Computed values

According to r2SCAN, Ca8Pt3Au2 (Cmmm) has an orbital-resolved DOS at EF for Ca 3d (eV⁻¹ per Ca atom) of 0.26, an orbital-resolved DOS at EF for Pt 5d (eV⁻¹ per Pt atom) of 0.086 and an orbital-resolved DOS at EF for Au 5d (eV⁻¹ per Au atom) of 0.026.

At the r2SCAN+rVV10 level, NaPmTe2 (R-3m) shows a basal-plane hole effective mass of 0.45 m₀ and a hole effective mass along c of 1.6 m₀.

At the r2SCAN level, Mg5In8Sn (I-4) shows an EFG Vzz (Sn) of -1.26 ×10²¹ V/m² and an EFG asymmetry (Sn) of 0.00.

According to r2SCAN+rVV10, orthorhombic Sr₃NbAs₃O (Pnma) has an average atomic basin volume of strontium from Bader analysis of 20.1 Å^3, an average atomic basin volume of niobium from Bader analysis of 16.6 Å^3, an average atomic basin volume of arsenic from Bader analysis of 42.2 Å^3 and an average atomic basin volume of oxygen from Bader analysis of 17.4 Å^3.